First-principles data

At the r2SCAN+rVV10 level, a Ni2Si(101) [Pnma]/Ba4As2O(110) [I4/mmm] stack (remark: this method failed a lab check: work of separation) shows an ideal work of separation of 1.28 J/m^2. According to r2SCAN+rVV10, In(001)/MoSi2N4 monolayer has a W_ad (unrelaxed) of 0.294 J/m^2, a sheet-to-surface distance of 3.54 Å, a WF of the contact of 4.05 eV and a vacuum level (VL) shift due to the added sheet of -0.290 eV. At the r2SCAN+rVV10 level, an Ir(100) [Fm-3m]/YCuO2(11-22) [P6_3/mmc] stack (remark: this method failed a lab check: work of separation) shows an ideal work of separation of 2.07 J/m^2. According to r2SCAN+rVV10 with HSE06 band edges, PbTe(111) [Fm-3m] covered by MoTe2(0001) [P6_3/mmc] has a valence band offset E_v(MoTe2) − E_v(PbTe) of -0.725 eV and a conduction band offset E_c(MoTe2) − E_c(PbTe) of 0.0980 eV. According to HSE06+SOC, In0.25Ga0.75Sb/In0.375Al0.625Sb, coherently strained to (001)-oriented In0.125Al0.875Sb has a conduction band offset E_c(In0.375Al0.625Sb) − E_c(In0.25Ga0.75Sb) of 0.711 eV, a valence band offset E_v(In0.25Ga0.75Sb) − E_v(In0.375Al0.625Sb) of 0.234 eV, a calculated band gap of In0.25Ga0.75Sb of 0.323 eV and a calculated band gap of In0.375Al0.625Sb of 1.27 eV. At the r2SCAN+rVV10 level, a vertical MoTeS/BiOBr heterostructure of monolayers shows an interlayer binding energy per unit area of 14.0 meV/Å², a separation between the two sheets of 3.37 Å and an interfacial dipole of 0.0810 eV. At the r2SCAN+rVV10 with HSE06 band edges level, MgO(100) [Fm-3m] covered by HgCdTe2(001) [P-4m2] [zincblende (100)] shows a valence band offset E_v(HgCdTe2) − E_v(MgO) of 1.45 eV and a conduction band offset E_c(HgCdTe2) − E_c(MgO) of -4.81 eV. According to r2SCAN+rVV10, a RuB2(110) [Pmmn]/Mg2NF(001) [I4_1/amd] stack, lattice match 3 (remark: this method failed a lab check: work of separation) has an ideal work of separation of 1.63 J/m^2. At the r2SCAN+rVV10 with HSE06 band edges level, Immm LiC(112) on P63/mmc MoSe2(0001), fit 2 shows a valence band offset E_v(LiC) − E_v(MoSe2) of -1.58 eV and a conduction band offset E_c(LiC) − E_c(MoSe2) of 1.66 eV. According to r2SCAN+rVV10, P4/mmm Ca3BN3(110) on I41/a CaMoO4(001) has an ideal work of separation of 0.951 J/m^2, a closest atomic contact across the interface of 1.92 Å and an interfacial dipole of -1.55 eV. According to r2SCAN+rVV10 with HSE06 band edges, TaB2(10-12) [P6/mmm] deposited on SrMg2N2(10-11) [P-3m1], lattice match 3 (remark: this method failed a lab check: a barrier's change between two metals on one substrate) has an E_c − E_F at the interface of 0.738 eV and an E_F − E_v at the interface of 2.21 eV. At the r2SCAN+rVV10 with HSE06 band edges level, Ca2PI(0001) [R-3m] covered by CdS(0001)A [P6_3mc] shows a valence band offset E_v(CdS) − E_v(Ca2PI) of -1.88 eV and a conduction band offset E_c(CdS) − E_c(Ca2PI) of -2.01 eV. According to r2SCAN+rVV10, a NbIr3(110) [Pm-3m]/Pd3S(110) [Cmcm] stack has an ideal work of separation of 4.36 J/m^2, a closest atomic contact across the interface of 2.37 Å and a contact potential difference Φ(NbIr3) − Φ(Pd3S) of -1.27 eV. According to r2SCAN+rVV10, a BiOF(001) [P4/nmm]/GaSe(0001) [P6_3/mmc] stack has an ideal work of separation of 0.272 J/m^2, a closest atomic contact across the interface of 3.02 Å and an interfacial dipole of 0.136 eV. At the r2SCAN+rVV10 with HSE06 band edges level, Fm-3m Al(100) on P-4m2 InGaSb2(001) [zincblende (100)] (remark: this method failed a lab check: a barrier's change between two metals on one substrate) shows an E_c − E_F at the interface of 0.0335 eV and an E_F − E_v at the interface of 0.0790 eV. According to r2SCAN+rVV10 with HSE06 band edges, P41212 SiO2(101) on Fd-3m Si(111) has a valence band offset E_v(SiO2) − E_v(Si) of -3.91 eV and a conduction band offset E_c(SiO2) − E_c(Si) of 2.53 eV. As measured, the interface of Si with SiO2 (amorphous) has a conduction band offset of 3.23 eV (SiO2's edge is the higher, film, thermal oxide). As measured, the interface of SiO2 with Si has a valence band offset of 4.5 eV (Si's edge is the higher, thermally thin gate oxide, tunnelling barrier height). At the r2SCAN+rVV10 with HSE06 band edges level, a film of Al(001) on rhombohedral oxyfluoride-structured YOF(0001) shows an E_c − E_F at the interface of 2.29 eV. According to r2SCAN+rVV10 with HSE06 band edges, SnO2(100) [P4_2/mnm] covered by Nd2O3(0001) [P-3m1] (remark: 4f levels left out) has a valence band offset E_v(Nd2O3) − E_v(SnO2) of 0.751 eV and a conduction band offset E_c(Nd2O3) − E_c(SnO2) of 3.17 eV. According to r2SCAN meta-GGA, Ho deposited on BP(110) has an interfacial energy of -1.99 J/m^2. According to r2SCAN+rVV10 with HSE06 band edges, SrF2(111) [Fm-3m] covered by Ge(111) [Fd-3m] has a valence band offset E_v(Ge) − E_v(SrF2) of 4.60 eV and a conduction band offset E_c(Ge) − E_c(SrF2) of -3.80 eV. At the r2SCAN meta-GGA level, 4H-SiC with an amorphous Ta0.7Mg0.3O2.05 overlayer (remark: a learned potential made the glass) shows a density of the dielectric of 6.28 g/cm^3 and an electronic contribution to the insulator's dielectric constant of 3.55. According to r2SCAN+rVV10 with HSE06 band edges, MgI2(0001) [P-3m1] covered by Ba2ZrO4(001) [I4/mmm] has a valence band offset E_v(Ba2ZrO4) − E_v(MgI2) of 1.66 eV and a conduction band offset E_c(Ba2ZrO4) − E_c(MgI2) of 2.13 eV. According to r2SCAN meta-GGA, a (001)-oriented surface of SrTa2Ir2 (space group I4/mmm, No. 139) has a surface energy γ of 1.30 J/m^2. According to r2SCAN+rVV10, a film of Co(0001) on In2O3(01−12) (corundum type) (remark: this method failed a lab check: a work of adhesion's change between two substrates) has an ideal work of separation of 2.04 J/m^2, a metal–substrate work of adhesion W_a (not exceeding 2σ_metal) of 2.04 J/m^2 and a Young contact angle θ_Y of 102 °. According to r2SCAN+rVV10 with HSE06 band edges, Rb2Se(110) [Fm-3m] covered by GaAs(110) [F-43m] has a valence band offset E_v(GaAs) − E_v(Rb2Se) of 1.61 eV and a conduction band offset E_c(GaAs) − E_c(Rb2Se) of 0.286 eV. At the r2SCAN+rVV10 with HSE06 band edges level, a vertical CdBr2/Mo0.5W0.5S2 heterostructure of monolayers shows a conduction band offset E_c(CdBr2) − E_c(Mo0.5W0.5S2) of 0.487 eV. At the r2SCAN+rVV10 with HSE06 band edges level, C(0001) [P6_3/mmc] deposited on GeF2(011) [P2_12_12_1] (remark: this method failed a lab check: a barrier's change between two metals on one substrate) shows an E_c − E_F at the interface of 2.26 eV and an E_F − E_v at the interface of 2.88 eV. According to r2SCAN+rVV10 with HSE06 band edges, a vertical ZrS2/PtSe2 heterostructure of monolayers has a conduction band offset E_c(ZrS2) − E_c(PtSe2) of -0.821 eV. At the r2SCAN+rVV10 with HSE06 band edges level, Al4CO4(010) [Cmc2_1] covered by SrS(100) [Fm-3m] shows a valence band offset E_v(SrS) − E_v(Al4CO4) of 1.99 eV and a conduction band offset E_c(SrS) − E_c(Al4CO4) of 0.202 eV. According to r2SCAN+rVV10 with HSE06 band edges, P21/m ZrSe3(001) on Pm-3m SrTiO3(110) has a valence band offset E_v(ZrSe3) − E_v(SrTiO3) of 1.13 eV and a conduction band offset E_c(ZrSe3) − E_c(SrTiO3) of -1.26 eV. At the r2SCAN+rVV10 with HSE06 band edges level, La2O3(0001) [P-3m1] covered by La3TaO7(110) [Cmcm] shows a valence band offset E_v(La3TaO7) − E_v(La2O3) of 0.367 eV and a conduction band offset E_c(La3TaO7) − E_c(La2O3) of 0.0204 eV. According to r2SCAN+rVV10 with HSE06 band edges, MoP(0001) [P-6m2] deposited on CaIn2P2(0001) [P6_3/mmc] (remark: this method failed a lab check: a barrier's change between two metals on one substrate) has an E_c − E_F at the interface of 1.16 eV and an E_F − E_v at the interface of -0.0174 eV.